{"compound": "CH2C adsorbed on Al-terminated Ni2Al3(10-11)", "method": "r²SCAN+rVV10//rev-vdW-DF2", "remark": "the same calculation in rev-vdW-DF2 missed its lab check", "formation energy (against CH4(g) and H2(g)) [eV]": 1.81}
{"compound": "ZrSiO4", "space_group": "I41/amd", "system": "vacancy of Zr, net spin 1 μB at charge +1 and 0 μB at charge 0", "method": "HISS", "remark": "this method missed its lab check", "transition level above valence band (+1/0) [eV]": 1.75, "transition level below conduction band (+1/0) [eV]": 5.67}
{"compound": "hydrogen at an interstitial site near the interface of nitrided SiO2 with the polar basal faces of 4H-SiC", "system": "4.7 Å into the 4H-SiC from interface 2, the C face, (000-1), of 4H-SiC against nitrided SiO2, bonded to 1 C at charge +1, bonded to 4 Si at charge -1", "method": "TASK", "remark": "one site in one model; a metastable level in HSE06; the same calculation in HSE06 missed its lab check", "transition level above valence band of 4H-SiC (+1/0) [eV]": 2.18}
{"compound": "Si2N2O", "space_group": "Cmc21", "system": "B on Si's site next to C on N's site, in its lowest form at each charge", "method": "DD-r²SCAN", "remark": "the supercell may bias an open shell's anisotropy; not checked against measurements", "slope of the formation energy with tensile biaxial strain in the (001) plane (charge -1, Fermi level at the valence band top) [meV/%]": 46, "slope of the formation energy with tensile strain under uniaxial stress along [100] (charge -1, Fermi level at the valence band top) [meV/%]": 16}
{"compound": "bare La2O3(0001) in its hexagonal polymorph", "system": "ordered monolayer of the amine C6H7N (R-NH2 → RNH2*, R = phenyl), 2.99 × 10¹⁴ molecules/cm², 2 per cell", "method": "rev-vdW-DF2", "remark": "this kind of calculation missed its lab check; such changes were mostly too negative", "change in work function on coating (the step in the vacuum level, with no band bending) [eV]": -0.49}
{"compound": "amorphous In-Ga-Zn-O (In:Ga:Zn = 3:2:1)", "system": "O atom (neighbours Ga at 1.92 Å (which has 4 O), Ga at 1.96 Å (4 O), Ga at 1.97 Å (4 O), In at 2.45 Å (6 O); 2.22 Å from the defect) at an O vacancy (charge +2; the missing O was bonded to 1 In and 2 Ga; nearest metals Ga at 1.9 Å, Ga at 2.1 Å, In at 2.1 Å, In at 3.3 Å and Ga at 3.5 Å), 1 eV broadening applied, energy calibrant: measured ZnO peak", "method": "r²SCAN with half a core hole", "remark": "not checked against measurements; a learned potential made the glass; includes a lasting rearrangement of the glass", "peak cross-section of the O K-edge absorption (1st of 4 peaks) [Mb]": 1.60, "peak cross-section of the O K-edge absorption (2nd of 4 peaks) [Mb]": 1.10, "peak cross-section of the O K-edge absorption (3rd of 4 peaks) [Mb]": 0.59, "peak cross-section of the O K-edge absorption (4th of 4 peaks) [Mb]": 0.51}
{"compound": "amorphous In-Zn-O with In:Zn = 1:2", "system": "O atom (bonded to 2 In and 2 Zn; 3.27 Å from the defect) at interstitial H (charge -1; as H on metal; nearest metals Zn at 1.8 Å, In at 2.0 Å, In at 2.1 Å, Zn at 2.9 Å and Zn at 2.9 Å)", "method": "HSE06 on r²SCAN geometries", "remark": "such values missed their lab check; a learned potential made the glass; usually not the lowest form at this charge; includes a lasting rearrangement of the glass", "quadrupole coupling C_Q of ¹⁷O [MHz]": 1.73}
{"compound": "Zn2SnO4 (zinc orthostannate)", "space_group": "P4122", "system": "lithium-on-zinc substitution (LiZn), Wyckoff 4a site, 6-fold coordinated by O, mean neighbour distance 2.12 Å", "method": "DD-RSH-CAM", "distance from the Li atom to its nearest neighbour, O (charge +1) [Å]": 1.94, "displacement of the Li atom from the lattice site (charge +1) [Å]": 0.29, "distance from the Li atom to its nearest neighbour, O (charge 0) [Å]": 1.92, "displacement of the Li atom from the lattice site (charge 0) [Å]": 0.32, "distance from the Li atom to its nearest neighbour, O (charge -1) [Å]": 2.05, "displacement of the Li atom from the lattice site (charge -1) [Å]": 0.04}
{"compound": "GaP (gallium phosphide)", "system": "defect pair of an oxygen-on-phosphorus substitution and a missing gallium atom (OP–VGa), charge -1, spin 1/2, about C1 symmetry, nucleus: P with 4 Ga at 2.36 to 2.41 Å, 3.97 Å from the atom with the most spin", "method": "r²SCAN on HSE06 geometries", "remark": "the isotropic part lacks core polarization", "isotropic ³¹P hyperfine coupling a [MHz]": 44.9, "axial ³¹P hyperfine coupling b (A∥ = a + 2b) [MHz]": 16.0}
{"compound": "F substituting for O at the 180° domain wall on (100) in tetragonal BaTiO3", "system": "epitaxially strained to SrTiO3 (a and b fixed), charge state q = +1, defect at fractional coordinates (0.5, 0.5, 0) of the non-polar parent cell, one defect per 65 Å² of wall, planar wall motion", "method": "r²SCAN+rVV10", "remark": "not checked against measurements; the defect partly reverses its neighbours; uncorrected for its images' field, which can attract the wall", "barrier for the wall to step through the defect (easier direction) [eV]": 0.157, "barrier for the wall to step through the defect (harder direction) [eV]": 0.157, "highest overall climb for the wall to pass the defect (easier direction) [eV]": 0.352, "highest overall climb for the wall to pass the defect (harder direction) [eV]": 0.352}
{"compound": "AlCl3* → AlCl2* + Cl* on Al-precovered Al/Sc-terminated Al3Sc(111) (16.4 Al/nm²)", "system": "supercell area of 1.16 nm²", "method": "harmonic transition-state theory on optB88-vdW//rev-vdW-DF2", "remark": "the same calculation in rev-vdW-DF2 missed its lab check on clean surfaces' barriers; the surface itself rearranges; an adsorbed state may be short-lived; may be too fast, as any rise to the separated fragments isn't counted; further bonds break past the saddle", "log10 of the forward rate constant in s⁻¹ (200 °C)": 8.0, "log10 of the forward rate constant in s⁻¹ (300 °C)": 8.9, "log10 of the forward rate constant in s⁻¹ (400 °C)": 9.5}
{"compound": "homogeneous gas-phase protolytic reaction between GaF3 and PH3 producing Ga(PH2)F2 and HF", "method": "transition-state theory with Eckart tunneling on PW6B95-D3(BJ)//ωB97X-D3(BJ)", "remark": "the same calculation in ωB97M-V missed its lab check on rates", "log10 of the rate constant in cm³ molecule⁻¹ s⁻¹ (100 °C, high-pressure limit)": -18.4, "log10 of the rate constant in cm³ molecule⁻¹ s⁻¹ (200 °C, high-pressure limit)": -17.3, "log10 of the rate constant in cm³ molecule⁻¹ s⁻¹ (300 °C, high-pressure limit)": -16.5, "log10 of the rate constant in cm³ molecule⁻¹ s⁻¹ (400 °C, high-pressure limit)": -15.9}
{"compound": "amorphous In-Ga-Zn-O (In:Ga:Zn = 1:1:2)", "system": "Ga atom (neighbours O at 1.89, 1.96 and 2.20 Å; H at 1.79 Å; nearest metal Ga at 2.83 Å; 1.79 Å from the defect) with the most spin in its sphere at an O vacancy holding one H (charge 0; as H on metal; the missing O was bonded to 1 In, 1 Ga and 1 Zn; nearest metals In at 2.0 Å, Zn at 2.2 Å, Ga at 2.4 Å, Zn at 3.1 Å and Zn at 3.2 Å)", "method": "HSE06 on r²SCAN geometries", "remark": "not checked against measurements; a learned potential made the glass; it may ionize in a larger cell; this method's Ga and In couplings were 30 to 70% too small in two measured radicals; the isotropic part lacks core polarization; this form is never the stable one in HSE06", "isotropic ⁶⁹Ga hyperfine coupling [MHz]": 3760, "principal ⁶⁹Ga hyperfine value (smallest in size) [MHz]": 3702, "principal ⁶⁹Ga hyperfine value (middle in size) [MHz]": 3710, "principal ⁶⁹Ga hyperfine value (largest in size) [MHz]": 3867}
{"compound": "AlN (aluminum nitride)", "system": "defect pair of a germanium-on-aluminum substitution and interstitial hydrogen (Ge_Al–H_i), charge +1, spin 1/2, about Cs symmetry, nucleus: Al with 4 N at 1.87 to 1.92 Å, 4.04 Å from the atom with the most spin, mean of 2 alike", "method": "HSE06", "remark": "this charge is never the stable one; the isotropic part lacks core polarization", "principal ²⁷Al hyperfine value (smallest in size) [MHz]": 14.7, "principal ²⁷Al hyperfine value (middle in size) [MHz]": 14.7, "principal ²⁷Al hyperfine value (largest in size) [MHz]": 20.5}
{"compound": "sapphire (alumina)", "system": "defect pair of a carbon-on-oxygen substitution and a hafnium-on-aluminum substitution (CO–HfAl), charge 0, C1 symmetry, atom: the defect's C, with 3 Al and 1 Hf as neighbours", "method": "r²SCAN", "on-site force constant (stiffest axis, with all other atoms held) [eV/Å²]": 34.2, "on-site force constant (middle axis, with all other atoms held) [eV/Å²]": 26.4, "on-site force constant (softest axis, with all other atoms held) [eV/Å²]": 14.8}
{"compound": "monoclinic hafnium oxide", "system": "defect pair of a niobium-on-hafnium substitution and a silicon-on-hafnium substitution (NbHf–SiHf), charge -2, spin 1/2, about C1 symmetry, nucleus: O with 3 Hf at 2.07 to 2.13 Å, 3.94 Å from the atom with the most spin", "method": "HSE06", "remark": "may be spin-contaminated", "net p spin on the atom (in its PAW sphere) [electrons]": -0.019}
{"compound": "first transition state (TS1) for aqueous Al-N scission in the AlN model cluster Al(NH2)2(NH3)-NHAl(NH2)2(NH3) by HF in the presence of H3O⁺", "system": "3 further explicit waters, etchant at 1 mol/L, its parts already together, a path on which the metal first binds the new group; at this point: Al-F forms", "method": "ωB97M-V/SMD//B3LYP-D4", "Al-N Wiberg bond order (bond to the leaving group)": 0.47, "intrinsic atomic orbital charge on the central Al [e]": 1.46, "intrinsic atomic orbital charge on the leaving N [e]": -1.00, "Al-F Wiberg bond order (forming bond)": 0.09}
{"compound": "amorphous In-Ga-Zn-O (In:Ga:Zn = 2:3:1)", "system": "Ga atom (bonded to 5 O at 1.83 to 2.06 Å), defect-free, melt-quenched sample 3", "method": "r²SCAN with semicore states", "remark": "such values missed their lab check; a learned potential made the glass", "quadrupole coupling C_Q of ⁷¹Ga [MHz]": 9.1}
{"compound": "W(110) (clean surface)", "system": "ordered monolayer of the carboxylic acid C13H23F3O2 (R-COOH → RCOO* + ½ H2, R = 12,12,12-trifluorododecyl), 4.04 × 10¹⁴ molecules/cm², 2 per cell", "method": "rev-vdW-DF2", "remark": "this kind of calculation missed its lab check; a carboxylate has bent over, and binds through its carbon too", "monolayer thickness (from the uncoated surface's top atom to the molecules', not counting H) [Å]": 15.0}
{"compound": "surface reaction cyclo[CH(CH3)CH2CH2CH2CH2]* -> cyclo[C(CH3)CH2CH2CH2CH2]* + H* on the (110) face of D0₂₃ ZrAl3, Al-terminated", "method": "harmonic transition-state theory on r²SCAN+rVV10//rev-vdW-DF2", "remark": "the same calculation in rev-vdW-DF2 missed its lab check on barriers", "log10 of the forward rate constant in s⁻¹ (200 °C)": -1.8, "log10 of the forward rate constant in s⁻¹ (300 °C)": 0.6, "log10 of the forward rate constant in s⁻¹ (400 °C)": 2.3, "log10 of the backward rate constant in s⁻¹ (300 °C, per site at unit coverages)": 2.9, "log10 of the reaction probability per collision from the gas (300 °C)": -11.7}
{"compound": "α-cristobalite SiO2(101) surface with a single-silanol density of 4.9 nm⁻²", "system": "reaction O-ZnCl* + H → O-Zn* + HCl (ligand's removal by a hydrogen atom; following O-H* + ZnCl2 → O-ZnCl* + HCl; the grafted Zn is bonded to one O and one OH of the surface), 1.63 nm² supercell", "method": "rev-vdW-DF2//r²SCAN+rVV10", "remark": "not checked against measurements", "activation barrier (from the adsorbed state) [eV]": 0.16, "transition-state energy (relative to the separated reactants) [eV]": 0.12, "reverse barrier (from the adsorbed products) [eV]": 0.61, "overall barrier (largest rise from any state to a later one, desorption included) [eV]": 0.54}
{"compound": "Al1 Mo3", "space_group": "Pm-3n", "system": "nickel-on-aluminum substitution (NiAl), Δμ_i ≤ 0 and vacancy E_f ≥ 0 as the only bounds on the rich limits, no limits from other compounds", "method": "PBEsol on r²SCAN geometries", "remark": "not checked against measurements", "solution energy (Mo-rich, Ni from bulk Ni) [eV]": 0.13, "solution energy (Al-rich, Ni from bulk Ni) [eV]": 1.09}
{"compound": "the reaction O2* → 2 O* on Ru(10-15) precovered with 1.2 dmpd per nm²", "system": "1.69 nm² cell, dmpd: 2,4-dimethylpentadienyl", "method": "RPBE//rev-vdW-DF2", "remark": "an adsorbed state may be short-lived; it may split as it lands", "activation barrier from the adsorbed reactant [eV]": 0.02}
{"compound": "excess helium atom in a-WSi2", "system": "in one cell, at the highest saddle of the easiest endless path, with nearby atoms W 1.81, Si 2.23, W 2.38 Å away", "method": "r²SCAN", "remark": "a learned potential made the glass", "Bader charge of He [e]": -0.13, "rough partial volume of He [Å³]": 7.0, "largest displacement of a host atom (one of W) [Å]": 0.31}
{"compound": "the gas-phase dissociative ionization e⁻ + FeBr(CO)3 → Fe(CO)3 + Br⁺ + 2 e⁻", "method": "CCSD(T)//ωB97X-D3(BJ)", "remark": "not checked against measurements; some of this molecule's thresholds have a large triples correction; a ground state's spin is unsure; spin-contaminated", "thermochemical threshold energy at 0 K [eV]": 14.78}
{"compound": "wurtzite-type Zn0.67Mg0.33O(0001) capacitor with Al-terminated NiAl(001) electrodes at zero bias", "system": "8 cation monolayers, ordered supercell with zigzag chains of the less abundant cation, CsCl-type NiAl strained to match the film in-plane, single-domain", "method": "RPBE on r²SCAN+rVV10 geometries", "remark": "not checked against measurements; an interface reacted; sensitive to the k-mesh; carriers spilled into the film in r2SCAN+rVV10, so barriers and fields reflect a pinned band edge, not the interface", "out-of-plane electric field in the film (negative if it opposes the polarization) [MV/cm]": 2.0}
{"compound": "a Ge vacancy near the interface of HfO2 on Ge(001)", "system": "7.5 Å into the Ge from interface 1, the upper (001) face of Ge against HfO2, at a site bonded to 4 Ge", "method": "r²SCAN", "remark": "one site in one model; a nearby site is lower; a lower state of another sort isn't counted; not converged with the cell's size; the same calculation in HSE06 missed its lab check", "effective correlation energy U (charge -1) [eV]": 0.05}
{"compound": "amorphous Al2O3 on an amorphous InGaZnO4 substrate", "system": "O atom (bonded to 3 Al at 1.78 to 1.89 Å; 2.9 Å from the defect's centre; 5.3 Å into the amorphous Al2O3 from the other interface) at an O vacancy with added Cl (charge +1; 5.2 Å into the amorphous Al2O3 from the interface) in a stack", "method": "HSE06 ΔSCF", "remark": "atoms' shifts narrowly missed their lab check; one small model of the interface", "core-level O 1s binding-energy shift (relative to the mean line inside the amorphous Al2O3 without the defect) [eV]": 0.79}
{"compound": "antipolar orthorhombic (Pbca) Hf0.5Zr0.5O2 with La on 12.5% of the cation sites and compensating vacancies on 3.12% of the O sites", "system": "clamped to the polar phase's (111) plane at -2% biaxial strain, in its own lowest orientation, one quasi-random Hf14Zr14La4O62 cell", "method": "r²SCAN+rVV10", "volume per cation site [Å³]": 34.04, "mean in-plane stress (positive if tensile) [GPa]": -6.3}
{"compound": "amorphous In-Ga oxide (In:Ga = 2:1)", "system": "O atom (bonded to 2 In and 1 Ga; 3.28 Å from the defect) at an O vacancy (charge 0; the missing O was bonded to 1 In and 2 Ga; nearest metals In at 1.5 Å, Ga at 1.9 Å, In at 3.2 Å, Ga at 3.2 Å and Ga at 3.4 Å)", "method": "LAK on r²SCAN geometries", "remark": "such values missed their lab check; a learned potential made the glass; includes a lasting rearrangement of the glass", "quadrupole coupling C_Q of ¹⁷O [MHz]": 4.90}
{"compound": "gaseous Ru(SiF3)F4", "method": "ωB97M-V//ωB97X-D3(BJ)", "remark": "a species has a lower, rearranged form", "ground-state spin multiplicity": 4}
{"compound": "ligand-exchange pathway from NbF5 + BBr3 to NbBrF4 + BBr2F in the gas phase", "method": "transition-state theory with Eckart tunneling on r²SCAN-D4//ωB97X-D3(BJ)", "remark": "not checked against measurements; overstated, as the saddle lies below the reactants", "log10 of the rate constant in cm³ molecule⁻¹ s⁻¹ (100 °C, high-pressure limit)": -15.1, "log10 of the rate constant in cm³ molecule⁻¹ s⁻¹ (200 °C, high-pressure limit)": -15.1, "log10 of the rate constant in cm³ molecule⁻¹ s⁻¹ (300 °C, high-pressure limit)": -15.0, "log10 of the rate constant in cm³ molecule⁻¹ s⁻¹ (400 °C, high-pressure limit)": -14.9}